Computed values

At the r²SCAN level, diffusion of the Si vacancy along the Σ11 (113)[1-10] symmetric tilt grain boundary in fluorite CoSi2 (remark: not checked against measurements) shows an energy barrier to migration along [1-10] of 1.65 eV, an energy barrier to migration along [33-2] of 2.23 eV, a migration barrier along the easiest direction, referenced to bulk of -0.27 eV and a migration barrier in the easiest direction minus the bulk's, plus the segregation energy of -2.04 eV. According to r²SCAN, Ru migration by the interstitial mechanism in Ti5Si3 (P63/mcm) (remark: not checked against measurements) has an activation energy for migration in the [001] direction of 0.45 eV, an Em (3D) of 3.16 eV and a formation energy of the highest transition state for Ru migration, referenced to bulk Ru of 1.54 eV. At the r²SCAN level, He migration by the interstitial mechanism in 4H-SiC (P63mc) (path: the lowest for long-range travel within one plane, charge 0) (remark: not checked against measurements) shows an activation barrier for hopping of 2.16 eV. At the GGA-PBEsol level, a surface monovacancy on (310)-oriented bcc Mo (in a larger cell of 156 sites, ideal cut) (remark: the same calculation in r2SCAN missed its lab check on pure metals' adatoms) shows a migration energy barrier in the [001] direction of 1.74 eV and an Em (⊥ [001]) of 2.12 eV. At the GGA-PBEsol level, the Si vacancy on Ni/Si-terminated δ-Ni2Si(001) (ideal cut, lowest-energy termination) (remark: the same calculation in r2SCAN missed its lab check on pure metals' adatoms; its lowest form is Si vacancy plus Ni vacancy plus Ni adatom; a lower form of the defect may exist; may not be converged with the cell's size; this ideal face wouldn't be stable in equilibrium) shows a migration energy barrier in the [010] direction of 0.92 eV and a transition-state energy relative to the unreconstructed defect for migration along [010] of 0.88 eV. According to RPBE, an Al self-interstitial in zirconium trialuminide (Pm-3m) (remark: the same calculation in r2SCAN missed its lab check on diffusion in compounds) has an activation barrier for hopping of 0.09 eV and a sum of defect formation energy and migration barrier, stoichiometric crystal at 300 °C of 3.30 eV. At the RPBE level, diffusion of the Al vacancy along the Σ5 (310)[001] symmetric tilt grain boundary in θ-CuAl2 (remark: not checked against measurements) shows an energy barrier to migration along [001] of 0.31 eV, an energy barrier to migration along [1-30] of 1.19 eV, a migration barrier along the easiest direction, referenced to bulk of -0.21 eV and a migration barrier in the easiest direction minus the bulk's, plus the segregation energy of -0.98 eV. According to RPBE, the Si vacancy on the Si-terminated C49-HfSi2(021) surface (top atoms shifted to the lowest form found in the cut's own cell) (remark: the same calculation in r2SCAN missed its lab check on pure metals' adatoms; a lower path may exist; uses lower magnetic states in which it wasn't relaxed) has an Em (⊥ [100]) of 1.80 eV and a sum of formation and migration energies for diffusion across [100], stoichiometric composition at 300 °C of 2.81 eV. At the r²SCAN level, vacancy-assisted Au migration in hafnium mononitride (Fm-3m) (on Hf's site, paired with a vacancy of Hf) (remark: not checked against measurements; activation energies built on it missed their lab check) shows an Em (3D) of 4.24 eV and a highest transition-state energy among the impurity hops, referenced to the ground-state impurity–vacancy complex of 4.24 eV. At the GGA-PBEsol level, Zn migration by the interstitial mechanism in α-Al2O3 (R-3c) (path: the lowest for long-range travel, charge +2) (remark: not checked against measurements) shows an activation barrier for hopping of 2.30 eV. According to r²SCAN, diffusion of interstitial Fe in bixbyite indium sesquioxide (Ia-3) (path: the lowest for long-range travel, charge +3) (remark: not checked against measurements) has an activation barrier for hopping of 1.04 eV and a migration volume ΔVm = ∂Em/∂P of 6.2 Å^3. According to PBEsol on r2SCAN geometries, Al migration by the vacancy mechanism in TaC (Fm-3m) (on C's site, paired with a vacancy of C) (remark: not checked against measurements; activation energies built on it missed their lab check) has an Em (3D) of 2.34 eV and a highest transition-state energy among the impurity hops, referenced to the ground-state impurity–vacancy complex of 2.20 eV. At the GGA-PBEsol level, a missing Al atom in ZrAl (Cmcm) (remark: the same calculation in r2SCAN missed its lab check on diffusion in compounds) shows an energy barrier for migration in the a direction, Em of 1.94 eV, a diffusion activation energy Q along the a axis, defect formation plus migration, stoichiometric composition at 300 °C of 4.11 eV, a migration energy Em (∥ c) of 0.96 eV and an activation energy for diffusion along c (formation + migration), stoichiometric crystal at 300 °C of 3.13 eV. At the GGA-PBEsol level, C migration by the vacancy mechanism in wurtzite AlN (P63mc) (path: the lowest for long-range travel within one plane, on N's site, paired with a vacancy of N, charge 0) (remark: not checked against measurements) shows an activation barrier for hopping of 4.53 eV. According to HSE06 on r2SCAN geometries, vacancy-assisted Cu migration in niobium mononitride (P-6m2) (on Nb's site, paired with a vacancy of Nb) (remark: not checked against measurements; a hybrid on so coarse a k-mesh is unreliable in a metal; activation energies built on it missed their lab check) has an activation energy for migration within the (001) plane of 2.21 eV. At the r²SCAN level, the vacancy left by removing one Si atom from the Sc/Si-terminated (010) surface of CrB-type ScSi (ideal cut, lowest-energy termination) (remark: this method missed its lab check on pure metals' adatoms; uses lower magnetic states in which it wasn't relaxed) shows a migration energy barrier in the [001] direction of 2.74 eV, an activation energy for diffusion along [001] (formation + migration), stoichiometric crystal at 300 °C of 4.57 eV, an Em (⊥ [001]) of 3.17 eV and a sum of formation and migration energies for diffusion across [001], stoichiometric composition at 300 °C of 5.00 eV.